Simulation summary

* TiPdNiSn in F-43m: hybrid DFT (HSE06) (remark: doubtful: it includes the strain energy of another functional's geometry) energy of formation -0.60 eV/atom